DFT results

crystal  case  functional  remark  lowest principal value of the elastic dipole difference, saddle point minus orientation-averaged ground state (positive = expansive) [eV]  intermediate principal value of the saddle-point elastic dipole tensor relative to the orientation-averaged ground state (positive = expansive) [eV]  largest principal value of the saddle-point elastic dipole tensor relative to the orientationally averaged ground-state dipole tensor (positive for lattice expansion) [eV]
Si  tantalum diffusing interstitially, path: the lowest for long-range travel, charge 0  GGA-PBEsol  a change of spin could lower the barrier; the same calculation in r2SCAN missed its lab check  8.7  8.7  9.0
Ge  zirconium diffusing interstitially, path: the lowest for long-range travel, charge +2  GGA-PBEsol  the same calculation in r2SCAN missed its lab check  3.6  6.0  6.0